Task: estimate the rev-vdW-DF2 result for Ti(CH3C(CH2)CH3)Br3 adsorbed on Al-terminated γ-TiAl(110) (remark: some starts fell apart, so it may be short-lived).
Answer: maximum C-C bond length within the adsorbate 1.55 Å

Q: What does rev-vdW-DF2 give for Rh(hfac)(CO)2 adsorbed on Rh(111) (hfac: hexafluoroacetylacetonate)?
A: The maximum C-C bond length within the adsorbate is 1.54 Å and the maximum C–F bond distance in the adsorbate is 1.36 Å.

Q: What does rev-vdW-DF2 give for Al(N(CH3)2)2Cp adsorbed on Al-terminated Al3Ti(110)?
A: The maximum C-C bond length within the adsorbate is 1.45 Å.

Task: estimate the rev-vdW-DF2 result for MoH2(cyclo[C(CH2CH2)CHCHCHCH])(EtCp) adsorbed on Mo(110).
Answer: maximum C-C bond length within the adsorbate 1.55 Å

Q: What does rev-vdW-DF2 give for adsorbed cyclo[CH2CH2CH2CH2CH2] on the Ni-terminated δ-Ni2Si(100) surface (axes b < a < c)?
A: The maximum C-C bond length within the adsorbate is 1.55 Å.

Q: What does rev-vdW-DF2 give for Al(hfac)Cl2 adsorbed on Al-terminated θ-CuAl2(001) (hfac: hexafluoroacetylacetonate)?
A: The maximum C-C bond length within the adsorbate is 1.52 Å and the maximum C–F bond distance in the adsorbate is 1.36 Å.

Task: estimate the rev-vdW-DF2 result for CH3CH2CH2CH3_ads on ruthenium (10-11).
Answer: maximum C-C bond length within the adsorbate 1.53 Å and d_C–H of the adsorbed species 1.14 Å

Task: estimate the rev-vdW-DF2 result for CH3CH2CH2CH3(ads) on TiN(100) with N/Ti termination.
Answer: maximum C-C bond length within the adsorbate 1.53 Å

Task: estimate the rev-vdW-DF2 result for Co(CH2CHCH)(CO)3 adsorbed on Si-terminated CoSi2(111).
Answer: maximum C-C bond length within the adsorbate 1.50 Å and maximum C–O bond distance in the adsorbate 1.27 Å

Q: What does rev-vdW-DF2 give for Al(CH3CH(CH2)CH3)2I* on Al3Sc(111) with mixed Al/Sc termination (remark: an adsorbate has partly split; some starts fell apart, so it may be short-lived)?
A: The maximum C-C bond length within the adsorbate is 1.55 Å and the d_Al–I of the adsorbed species is 3.11 Å.

Task: estimate the rev-vdW-DF2 result for Al(N(CH3)2)2Cp adsorbed on Al-terminated Al3Ta(110).
Answer: maximum C-C bond length within the adsorbate 1.45 Å

Q: What does rev-vdW-DF2 give for CH3CH2CH3 on Si-terminated TiSi(210) (b < c < a setting)?
A: The maximum C-C bond length within the adsorbate is 1.53 Å.

Q: What does rev-vdW-DF2 give for cyclo[CH2CH2CH2CHCH] adsorbed on Al/Ni-terminated NiAl(110)?
A: The maximum C-C bond length within the adsorbate is 1.55 Å.

Task: estimate the rev-vdW-DF2 result for NiCp(NO) adsorbed on Ni/Si-terminated NiSi(010) (axes b < a < c).
Answer: maximum C-C bond length within the adsorbate 1.44 Å, d_Ni–N of the adsorbed species 1.92 Å and d_N–O of the adsorbed species 1.51 Å

Q: What does rev-vdW-DF2 give for cyclo[CH2CH2CH2CH2CH2CH2CH2CH2] adsorbed on Cu(111)?
A: The maximum C-C bond length within the adsorbate is 1.54 Å.

Q: What does rev-vdW-DF2 give for cyclo[CH2CH2CH2CH2CH2] adsorbed on Si-terminated Mo3Si(110)?
A: The maximum C-C bond length within the adsorbate is 1.55 Å.

Task: estimate the rev-vdW-DF2 result for cyclo[CH2CH2CH2CH2CH2] on Ru/Si-terminated CsCl-type RuSi(110).
Answer: maximum C-C bond length within the adsorbate 1.55 Å